gas-phase reaction NbHCl4 + H2 → NbH2Cl3 + HCl by CCSD(T)//ωB97X-D3(BJ) (remark: the same calculation in ωB97M-V missed its lab check on transition metals' reaction enthalpies) -> enthalpy of reaction at 298 K 116.4 kJ mol⁻¹
cubic Y2O3 in Ia-3, Si on Y's site, on the Y site with 6 O neighbours at a mean 2.28 Å, net spin 0 μB at charge -1 and 1 μB at charge -2, in a metastable form at charge -2 by HISS (remark: it has rearranged away from the named sites; the host also self-traps holes; such values missed their lab check) -> emission FWHM at 0 K for hole capture in charge state -2 0.57 eV
gas-phase reaction of PtH(CH3)(cod) and SiH4 yielding PtH2(cod) and SiH3CH3, cod: 1,5-cyclooctadiene by ωB97X-D3(BJ) -> R_Pt–C (reacting bond in reactant 1) 2.06 Å, Mayer bond order (MBO) of the reactive Pt–C bond in the first reactant 0.91, Hirshfeld stockholder charge of the first reactant's platinum atom 0.27 e, R_Si–H (reacting bond in reactant 2) 1.48 Å, Si-H Mayer BO (reacting bond, reactant 2) 0.96, charge on the silicon centre in the second reactant by Hirshfeld partitioning 0.29 e
SiH2Cl2/Si-terminated CoSi2(111) with an Co precoverage of 5.4 nm⁻², simulation cell of 1.12 nm² in the surface plane by r2SCAN+rVV10//rev-vdW-DF2 (remark: the same calculation in rev-vdW-DF2 missed its lab check on clean surfaces; may include the slab's own magnetism; an adsorbed state may be short-lived; it may split as it lands; it binds differently on the clean surface) -> E_ads − E_ads(clean surface), positive if weaker -2.11 eV